{"formula": "bare (001) surface of monoclinic HfO2", "case": "surface Hf atom (bonded to 4 O, and to N of the adsorbate; 0.8 Å below the adsorbate-free surface's top heavy atom) beside intact adsorbed HfCp(NMe2)3, θ = 0.95 nm⁻²", "xc": "HSE06 ΔSCF on r²SCAN+rVV10 geometries", "remark": "its lab check passed, but had no case like this; the surface is metastable, as it has a lower form; partly dissociated, with a bond stretched by over 18%; its calibration, in a metal, may not carry over; a bond of the surface opens; less sure, as electrons probably drifted into a level that the hole pulls down; less sure for a transition metal in a compound", "Hf 4f7/2 core ionization energy (relative to the vacuum level of the surface with no adsorbate, calibrated using one experimental peak) [eV]": 22.03}
{"formula": "the reaction RuCp2(g) + 15/2 O3(g) → Ru(s) + 10 CO2(g) + 5/2 H2(g) + 5/2 H2O(g)", "xc": "ωB97M(2) with measured sublimation enthalpies", "remark": "the same calculation in ωB97M-V missed its lab check", "enthalpy change of the reaction at 298 K [eV]": -62.07}
{"formula": "reaction Co(CH2CHCH2)(CO)3* → Co(CH2CHCH)(CO)3* + H* on Si-terminated CoSi2(111) precovered with 5.4 CH3 per nm²", "case": "slab cell with a surface area of 1.49 nm²", "xc": "RPBE//rev-vdW-DF2", "remark": "the surface itself rearranges; any barrier to entering the layer is left out", "energy of the activated complex relative to the reactant in the gas phase [eV]": 1.87}
{"formula": "titanium nitride (TiN)", "sg": "Fm-3m, no. 225", "case": "cleavage fracture on a (100) plane decorated with Ir_Ti substitutional defects, Ir sheet, 2.79 per nm² or 1 per 4 primitive cells of the plane, charge-balanced cell, separation between atomic planes 2.12 Å apart, outermost atoms Ti and N on either side", "xc": "RPBE on rescaled r²SCAN geometries", "remark": "not checked against measurements; may be of another magnetic state; may depend on the slab's thickness", "change in relaxed ideal work of fracture per Ir atom (energy at the new surface minus that in the bulk, negative if embrittling) [eV]": -1.22, "relative change in relaxed W_sep vs. the pure crystal [%]": -26.2, "relaxed cleavage energy (sum over both faces) [J/m2]": 1.508}
{"formula": "hydroxylated α-Al2O3(0001) surface with 15.3 bridging OH groups per nm²", "case": "band of the antisymmetric C-H stretch of CH3 bonded to Si (the lower in wavenumber of 2 such; 2 modes per cell) at the reacting site after the step O-H* + O-SiMe2(NMe2)* → (O)2SiMe2* + HNMe2 (earlier: SiMe2(NMe2)2 binds at O-H and loses NMe2 as HNMe2), 1.4 nm² per periodic cell", "xc": "rev-vdW-DF2", "remark": "such values missed their lab check in r2SCAN+rVV10; the product may have lower forms", "mean harmonic wavenumber weighted by IR intensity [cm⁻¹]": 2992}
{"formula": "bare Rh(111)", "case": "N atom (in C2H6N; bonded to 2 C, and to 2 Rh of the surface) of the adsorbed product of the step SiMe3* → SiMe2* + Me* (earlier: SiMe3(NMe2) dissociates at its bond to NMe2), coverage 1.01 per nm²", "xc": "RPBE ΔSCF on r²SCAN+rVV10 geometries", "remark": "its lab check passed, but had no case like this; the product may have lower forms", "N 1s binding energy (referenced to the Fermi level, calibrated to one measured line) [eV]": 398.45}
{"formula": "pristine Ti(0001)", "case": "surface Ti atom (bonded to 9 Ti, and to 2 Cl and W of the adsorbate; 0.3 Å above the adsorbate-free surface's top heavy atom; one of 2 alike) beside the adsorbed product of the step WCl5 → WCl4* + Cl*, θ = 0.84 nm⁻²", "xc": "r²SCAN ΔSCF on r²SCAN+rVV10 geometries", "remark": "its lab check passed, but had no case like this; the product may have lower forms", "Ti 2p3/2 binding energy (referenced to the Fermi level, calibrated to one measured line) [eV]": 453.81, "ΔE_B(Ti 2p3/2) relative to the substrate line [eV]": 0.09, "initial-state contribution to the Ti 2p3/2 core-level shift relative to the substrate peak [eV]": 0.34, "screening component of the substrate-referenced titanium 2p3/2 binding-energy shift [eV]": -0.25}
{"formula": "CH3CH(CH3)NCH2 surface species on a NiAl(100) slab with aluminum termination", "xc": "optB88-vdW//rev-vdW-DF2", "remark": "the same calculation in rev-vdW-DF2 missed its lab check on binding energies", "harmonic Gibbs free energy of adsorption at 10 Pa and 200 °C [eV]": -1.46, "harmonic Gibbs free energy of adsorption at 10 Pa and 300 °C [eV]": -1.18, "harmonic Gibbs free energy of adsorption at 10 Pa and 400 °C [eV]": -0.90}
{"formula": "the product complex of the gas-phase reaction WF6 + Si(OH)(OSiH3)3 → W(OH)F5 + SiF(OSiH3)3", "case": "singlet; second reactant: a molecular model of a lone silanol; surface modeled: silica", "xc": "PW6B95-D3(BJ)//ωB97X-D3(BJ)", "remark": "not checked against measurements", "ΔH(298 K) relative to separated reactants [kJ mol⁻¹]": -74.7}
{"formula": "cluster of 2 Ru atoms on α-cristobalite SiO2(101) with 4.9 surface Cl per nm²", "case": "best structure from the search, no reaction with the substrate", "xc": "rev-vdW-DF2", "remark": "the same calculation in r2SCAN+rVV10 missed its lab check; may include a change of the surface itself; rests on an intact structure that is metastable against reacting with the surface; the flat form may be barely stable, or a saddle; its magnetic state differs between methods", "E_b/n relative to isolated adatoms (positive = attractive) [eV]": 1.10, "detachment energy of one atom to an isolated adatom [eV]": 2.20}
{"formula": "bixbyite In2O3", "sg": "Ia-3, no. 206", "case": "nitrogen interstitial (N_i), +3 charge state, excluding phonon scattering by free carriers", "xc": "PBEsol (partly with r²SCAN force constants) + T-matrix and Boltzmann transport", "remark": "the same calculation in r2SCAN missed its lab check on dopants that give free carriers; the defect's scattering is probably a little low; rough, as an atom is too loosely held to be harmonic", "defect concentration giving Δκ_L/κ_L,0 = −10% at 300 K [per cm³]": 1.9e+19, "defect concentration giving Δκ_L/κ_L,0 = −50% at 300 K [per cm³]": 3.3e+20}
{"formula": "monoclinic ZrO2", "sg": "P21/c", "case": "Nb on Zr's site next to a vacancy of O, charge -1, spin 1, on the O site with 4 Zr at a mean 2.21 Å, about C1 symmetry, nucleus: Nb with 6 O at 2.12 to 2.27 Å, part of the defect and with the most spin", "xc": "HSE06", "Voronoi spin population of the atom [electrons]": 1.472, "site-projected net spin of s character (PAW sphere) [electrons]": 0.012, "local p-channel spin population (PAW-sphere projection) [electrons]": 0.014, "atomic d spin population ρ_d (PAW sphere) [electrons]": 1.321}
{"formula": "pristine p(2×2)-reconstructed Si(100) with buckled dimers", "case": "C atom (bonded to 3 H and C; one of 4 alike) of intact adsorbed Zr(NEtMe)4, θ = 0.42 nm⁻²", "xc": "r²SCAN ΔSCF on r²SCAN+rVV10 geometries", "remark": "not checked against measurements; partly dissociated, with a bond stretched by over 18%", "ΔE_B(C 1s) versus C bonded to 3 H and C in Zr(NMeEt)4 vapour [eV]": 0.19, "initial-state part of the C 1s shift (relative to C bonded to 3 H and C in gaseous Zr(NEtMe)4) [eV]": 1.29, "final-state (screening) part of the C 1s shift (relative to C bonded to 3 H and C in gaseous Zr(NEtMe)4) [eV]": -1.10}
{"formula": "gas-phase dissociation Se(NEt2)(OH)⁺ → Se(NEt2) + OH⁺", "xc": "ωB97M-V//ωB97X-D3(BJ)", "remark": "not checked against measurements; the ion is at best metastable", "E_diss at 0 K [eV]": 7.96}
{"formula": "ordered Hf0.5Zr0.5O2", "sg": "Pc, no. 7", "case": "hydrogen interstitial adjacent to a titanium-on-hafnium substitution (H_i–Ti_Hf), polar orthorhombic phase, Hf and Zr in alternate (001) planes, charge -2, spin 1/2, about C1 symmetry, nucleus: O with 1 Ti at 2.05 Å, 2 Zr at 2.06 to 2.09 Å and 1 H at 2.32 Å, 2.05 Å from the atom with the most spin", "xc": "HSE06", "¹⁷O principal hyperfine coupling constant (smallest in magnitude) [MHz]": 1.59, "¹⁷O principal hyperfine coupling constant (middle by magnitude) [MHz]": 4.09, "¹⁷O principal hyperfine coupling constant (largest in magnitude) [MHz]": 4.67, "core contribution to the ¹⁷O Fermi contact term [MHz]": -1.28}
{"formula": "indium gallium zinc oxide (InGaZnO4)", "sg": "P2/m, no. 10", "case": "nitrogen-on-oxygen substitution adjacent to a nitrogen-on-oxygen substitution (N_O–N_O), Ga and Zn ordered in rows, charge +1, spin 1/2, on the O site with 2 Ga and 2 Zn at a mean 1.99 Å and the O site with 2 Ga and 2 Zn at a mean 1.99 Å, about C2h symmetry, nucleus: Zn with 4 O at 1.97 to 2.25 Å and 1 N at 2.29 Å, 2.29 Å from the atom with the most spin, mean of 4 alike", "xc": "PBEsol on HSE06 geometries", "remark": "the isotropic part lacks core polarization", "a_iso(⁶⁷Zn) [MHz]": 24.7, "axial hyperfine parameter b(⁶⁷Zn) (where A∥ = a + 2b) [MHz]": 2.80}
{"formula": "β-Si3N4(0001) surface terminated with 6.0 NH2 and 6.0 NH per nm²", "case": "band of the N-H stretch of weakly hydrogen-bonded NH2 bonded to Hf and Si (the higher in wavenumber of 2 such; one mode per cell) at the reacting site after the step N-H* + HfBr4 → N-HfBr3* + HBr, 1.5 nm² per periodic cell", "xc": "rev-vdW-DF2", "remark": "the product may have lower forms", "average length of the stretching bonds [angstrom]": 1.025}
{"formula": "inward diffusion of S at the Si/Ti-terminated C54-TiSi2(131) surface", "case": "axes a < b < c, 1.4 S atoms/nm², from its most stable site on the surface to that 2.15 to 4.3 Å deep", "xc": "RPBE + harmonic transition-state theory on rescaled rev-vdW-DF2 geometries and vibrations", "remark": "not checked against measurements; rough, as the saddle is mainly a motion of other atoms; the saddle leads to a state with a displaced host atom", "common logarithm of the first-order rate constant (s⁻¹) at 200 °C": -43.0, "common logarithm of the first-order rate constant (s⁻¹) at 300 °C": -33.3, "common logarithm of the first-order rate constant (s⁻¹) at 400 °C": -26.5}
{"formula": "solid Pb(C14H23)2 (C14H23 has SMILES CC(C)c1cc(C(C)C)c(C(C)C)[cH-]1)", "case": "molecular crystal, space group P-1, Z = 1 in the primitive cell", "xc": "rev-vdW-DF2", "d_avg(Pb–C) [angstrom]": 2.782, "shortest intermolecular H···H distance [angstrom]": 2.20, "shortest C···H contact between neighbouring molecules [angstrom]": 2.79, "shortest intermolecular C···C distance [angstrom]": 3.63}
{"formula": "CH3OH(ads) → CH2OH(ads) + H(ads) on MeCp-covered Ir(111) (1.9 MeCp/nm²)", "case": "slab cell with a surface area of 1.61 nm²", "xc": "RPBE//rev-vdW-DF2", "remark": "not checked against measurements", "ΔE_r (each adsorbed species calculated separately) [eV]": 0.35}
{"formula": "InAlP2", "sg": "P-4m2", "case": "Bi on Al's site", "xc": "DD-RSH-CAM", "d_NN(Bi–P) at q = +2 [angstrom]": 2.58, "displacement of Bi from the lattice site in charge state +2 [angstrom]": 0.01, "d_NN(Bi–P) at q = -1 [angstrom]": 2.72, "displacement of Bi from the lattice site in charge state -1 [angstrom]": 0.03}
{"formula": "molybdenum sulfide (MoS2)", "case": "recoil event initiated on the sulfur sublattice, 2H phase, CN = 3 (Mo), 150-atom supercell, T = 0 K, r2SCAN+rVV10 lattice parameters, v₀ ∥ [0.7 0.3 -1 0.48], 31° from a bond axis, miss distance 0.8 Å to the S atom 4.4 Å ahead, single MD trajectory, 51.4 eV PKA", "xc": "r²SCAN molecular dynamics", "final number of molybdenum vacancies (V_Mo)": 0.00, "final number of sulfur vacancies (V_S)": 1, "number of surviving interstitials, off-site atoms and antisites": 1, "number of atoms that replaced another atom of the same element": 2, "distance between the initial and final positions of the primary knock-on atom (PKA) [angstrom]": 6.6}
{"formula": "Ce-substituted Pbca Hf0.5Zr0.5O2 (antipolar orthorhombic), Ce/(all cations) = 12.5%", "case": "ε_xx = ε_yy = -2% referred to the polar phase's (111) plane, this phase's own lowest-energy orientation, one SQS realization, Hf14Zr14Ce4O64", "xc": "PBEsol", "remark": "not checked against measurements", "min(a_pc, b_pc, c_pc) [angstrom]": 5.041, "intermediate pseudocubic lattice parameter [angstrom]": 5.088, "largest pseudocubic lattice parameter [angstrom]": 5.225}
{"formula": "hexagonal La2O3", "sg": "P-3m1", "case": "Cr on La's site, net spin 1 μB at charge +4 and 0 μB at charge +3", "xc": "HSE06", "remark": "an unsure charge correction; the host also self-traps holes; from an extrapolated curve; such barriers missed their lab check, and real ones can be far lower", "hole capture barrier from Marcus theory (initial charge state +3) [eV]": 0.12}